Computed values

PtPdCo2 intermetallic in #47, (110) face, 4.4 Å film by WC → net moment 1.20 μB per atom
Na2Li2TaNb3O12 in R3 by DFT-PBE (remark: doubtful: it includes the strain energy of another functional's geometry) → energy of formation -2.57 eV per atom
CsKBi2O6 in Fm-3m by PW91 → density of states within about 0.4 eV of the Fermi level 0.368 states/eV per atom
Si3Sn in #115, neutral vacant tin site, under +1.6% of biaxial strain in the (001) plane, 32-atom cell by DFT-PBE → mean outward shift of the defect site's first shell of neighbours -0.401 Å, largest shift of a host atom 0.586 Å
CNNb2 (11-20) in #156, 5.0 Å film by PET-MAD-S 1.6 (machine-learned potential) → surface energy 1.75 J/m²
hafnium titanium sulfide Hf3TiS8 in #164, atomically thin sheet, 2 layers by hybrid DFT (HSE06) → calculated smallest direct gap 1.440 eV
aluminum tantalum oxide AlTaO4 in #65, tungsten on the tantalum site, 1 in 4 by vdW-DF-cx (remark: doubtful: it includes the strain energy of another functional's geometry) → substitution energy 2.93 eV
gallium aluminum nitride Ga3Al2N5 in #8, neutral vacant gallium site (site 1 of 3), 30-atom cell, from the pure elements by SevenNet-0 (machine-learned potential) → defect formation energy 7.57 eV
AsGa2InP2 (100) in #44, 4.0 Å film by DFT-PBEsol (remark: doubtful: it includes the strain energy of another functional's geometry) → surface energy 0.58 J/m²
O4SiSn (110) in #20, 5.1 Å film by DFT-PBEsol → ionization potential 8.26 eV
rutile O2V in #136 by DFT-PBE → density of states within about 0.4 eV of the Fermi level 0.544 states/eV per atom, spin polarisation near the Fermi level 85.25 %, largest spin moment on one atom 0.839 μB
3C-AlN, germanium on the nitrogen site, 1 in 16 by LAK → calculated widest gap near the Fermi level 1.618 eV, calculated gap between filled and empty levels 0.000 eV [experimental value: undoped AlN (zincblende, F-43m): band gap 5.4 eV (0 K)]
tantalum niobium carbide Ta2NbC3 in #164, (10-10) face, 8.2 Å film by DFT-PBE (remark: doubtful: it includes the strain energy of another functional's geometry) → surface energy 3.40 J/m²
anatase HfO2, neutral vacant hafnium site, 30-atom cell, O-rich by DFT (r2SCAN) → defect formation energy 7.25 eV
MgCu2-type V2Zr, neutral zirconium antisite on the vanadium site, 24-atom cell by DFT-PBE → density of states within about 0.4 eV of the Fermi level 1.593 states/eV per atom
GePbSSe (100) in #31, 10.2 Å film by DFT-PBE → calculated band gap 0.65 eV
calcium antimonide CaSb2 in #63, (100) face, 9.1 Å film by DFT (r2SCAN) → work function 3.67 eV
Si2GeSn in R3m, Sb substituting for Sn, 1 in 7 by LAK (remark: doubtful: it includes the strain energy of another functional's geometry) → substitution energy 0.68 eV
lithium gallium silicide LiGaSi in #216 by DFT-PBEsol → density 3.454 g/cm³
lithium vanadium aluminum oxide Li2VAlO4 in #59, (100) face, 4.0 Å film by DFT-PBEsol → ionization potential 2.68 eV
titanium niobium oxide TiNbO4 in #119, (100) face, 5.9 Å film by DFT (r2SCAN) → density of states within about 0.2 eV of the Fermi level 0.206 states/eV per atom, largest spin moment on one atom 0.454 μB
Pb6SeTe5 in #164 by MACE-MPA-0 (machine-learned potential) → lowest optical phonon at the zone centre (negative if imaginary) 21.63 cm⁻¹
CdMgSSe in #156, lithium on the cadmium site, 1 in 9 by DFT-PBE (remark: doubtful: it includes the strain energy of another functional's geometry) → substitution energy 0.44 eV
AuIP2 in #51 by PET-OMAD-S (machine-learned potential) (remark: doubtful: it relaxed to a cell whose proportions differ from the given one's by over 8%) → highest zone-centre vibration of the computed cell 508.3 cm⁻¹